Simulation summary

crystal; symmetry; theory; remark; energy of mixing from InGaZnO4 and InAlZnO4 in the R3m structure [meV/atom]
monoclinic In3AlGa2Zn3O12; Cm; r2SCAN; doubtful: it includes the strain energy of another functional's geometry; -2.244
rhombohedral In2AlGaZn2O8; R3m; r2SCAN; doubtful: the cell and its end members may not have kept one structure; 1.600
monoclinic In3Al2GaZn3O12; Cm; PW91; doubtful: it includes the strain energy of another functional's geometry; -2.970